Computed values

| Formula | Space group | Functional | Result |
|---|---|---|---|
| Ba2Ir2Al3 | C2/m | r2SCAN meta-GGA | Bader partial charge averaged over Ba sites 1.11 e; Bader partial charge averaged over Ir sites -3.24 e; Bader partial charge averaged over Al sites 1.42 e |
| Ba2RhIrZn6 | R-3m | r2SCAN meta-GGA | d_NN(Ir–Zn) 2.45 Å; d_NN(Rh–Zn) 2.45 Å; d_NN(Ba–Zn) 3.41 Å |
| ThPt3Si | I4mm | r2SCAN meta-GGA | interband ε_2 at 3 eV 16; interband ε_2 at 5 eV 9.3 |
| SrTb2S4 | Pnma | r2SCAN meta-GGA | principal component of the electric field gradient at the strontium site 0.25 ×10²¹ V/m²; (V_xx − V_yy)/V_zz at the Sr site 0.79; size of the Sr NMR quadrupolar coupling C_Q 1.86 MHz; highest nuclear quadrupole resonance frequency of strontium 0.294 MHz |
| FeAl3 | P4_2/mnm | r2SCAN meta-GGA | elastic tensor component C11 241 GPa; elastic tensor component C12 61.1 GPa; elastic tensor component C13 89.4 GPa; elastic tensor component C33 146 GPa; elastic tensor component C44 107 GPa; elastic tensor component C66 101 GPa |
| MgZn2-type ZrOs2 | - | r2SCAN meta-GGA | Fermi-level DOS including spin-orbit effects 0.85 per eV per atom; cohesive energy E_c including the spin-orbit interaction 7.51 eV atom⁻¹ |
| Ta3Mn | Immm | r2SCAN meta-GGA | density of states at the Fermi energy 0.63 per eV per atom |
| KCaHoBr6 | P-31c | r2SCAN+rVV10 | DOS effective mass m_d* of the conduction band 6.3 m_e; N_c at 300 K 3.9e+20 cm^-3; energy separation to the next conduction band 0.00 eV; m_h* 3.4 m_e; density of states effective mass of holes 8.5 m_e; N_v at 300 K 6.2e+20 cm^-3 |